DFT results

Sc-Hf-Zr compound Sc5Hf2Zr4 (space group C2/m, No. 12) | r2SCAN meta-GGA | L*: 78 | CIE 1976 a* coordinate: 0.00 | colour coordinate b*: 0.00 | chroma (C*_ab): 1
Ca-Y-Zn compound CaY2Zn (space group P4/mmm, No. 123) | r2SCAN meta-GGA | ε_2 at 0.5 eV excluding the intraband (Drude) term: 75 | ε_2 at 0.75 eV excluding the intraband (Drude) term: 49 | ε_2 at 1 eV excluding the intraband (Drude) term: 39 | ε_2 at 1.25 eV excluding the intraband (Drude) term: 24 | ε_2 at 1.5 eV excluding the intraband (Drude) term: 22 | ε_2 at 2 eV excluding the intraband (Drude) term: 16
magnesium cobalt phosphide MgCoP (space group P4/nmm, No. 129) | r2SCAN meta-GGA | ε_1 at 633 nm: 0.65 | imaginary permittivity ε″ at 633 nm: 9.4
calcium palladium fluoride CaPd2F11 (space group I4/mcm, No. 140) | r2SCAN meta-GGA | electronic density of states at the Fermi level N(E_F): 0.68 per eV per atom
ReCs2OCl5 (space group I4mm, No. 107) | r2SCAN+rVV10 | Bader volume averaged over Cs sites: 35.7 Å^3 | Bader volume averaged over Re sites: 12.4 Å^3 | Bader volume averaged over O sites: 19.0 Å^3 | Bader volume averaged over Cl sites: 29.9 Å^3
BaSrMnSe3 (space group Pnma) | r2SCAN+rVV10 | per-atom electron population of the occupied Ba(5p) states: 6.0 | centroid of the occupied Ba 5p PDOS (E_VBM = 0): -12.31 eV | per-atom electron population of the occupied Mn(3d) states: 5.4 | centroid of the occupied Mn 3d PDOS (E_VBM = 0): -2.54 eV | per-atom electron population of the occupied Se(4p) states: 5.3 | centroid of the occupied Se 4p PDOS (E_VBM = 0): -1.85 eV
Ba6As3IBr2 (space group C2/m, No. 12) | r2SCAN+rVV10 | per-atom electron population of the occupied Ba(5p) states: 6.0 | centroid of the occupied Ba 5p PDOS (E_VBM = 0): -12.91 eV | per-atom electron population of the occupied As(4s) states: 1.8 | centroid of the occupied As 4s PDOS (E_VBM = 0): -8.29 eV | per-atom electron population of the occupied As(4p) states: 5.0 | centroid of the occupied As 4p PDOS (E_VBM = 0): -0.35 eV
Ba-Ag-In compound BaAg2In3 (space group Cmcm, No. 63) | r2SCAN meta-GGA | electronic density of states at the Fermi level N(E_F): 0.26 per eV per atom
BaMn3C4O12 (space group R32, No. 155) | r2SCAN+U | density-of-states mass of conduction electrons: 3.1 m_0 | N_c at 300 K: 1.4e+20 per cm³ | energy offset of the next same-spin conduction band: 0.09 eV | hole eff. mass: 5.6 m_0 | hole density-of-states effective mass: 6.9 m_0 | 300 K effective density of valence-band states N_V: 4.5e+20 per cm³
Ta-Mo-Au compound Ta3Mo2Au (space group P4/mmm, No. 123) | r2SCAN meta-GGA | volume: 17.1 Å^3/atom
yttrium rhodium tin phosphide YRh5SnP2 (space group P4/mmm, No. 123) | r2SCAN meta-GGA | bulk elastic modulus: 184 GPa
Ba-Mn-Pt-Sn compound Ba2MnPt3Sn4 (space group P-4m2, No. 115) | r2SCAN meta-GGA | magnetic moment per atom: 0.39 Bohr magnetons per atom
Mg2Ag2AsO6 (space group C2/m, No. 12) | r2SCAN meta-GGA | formation enthalpy: -1.56 eV per atom
RbHgSe (space group Pmm2) | r2SCAN+rVV10 shifted to the HSE06 gap | refractive index at 589 nm for light polarized along a: 1.88 | n (E ∥ b, λ = 589 nm): 2.82 | n (E ∥ c, λ = 589 nm): 1.94
ordered GaSb0.75As0.25 (space group P-43m, No. 215) | r2SCAN+rVV10 | ⟨q_Bader⟩(Ga): 0.46 e | ⟨q_Bader⟩(Sb): -0.38 e | ⟨q_Bader⟩(As): -0.70 e
CrNa2Sb2S6 (space group C2/m, No. 12) | r2SCAN meta-GGA | Fermi-level DOS including spin-orbit effects: 0.31 per eV per atom